Simulation summary

Crystal & Symmetry & Case & Theory & Ionisation energy [eV] \\
\hline
Rb2MgCl2I2 & I4/mmm & (100) surface, 7.6 Å film & HSE06 hybrid DFT & 5.85 \\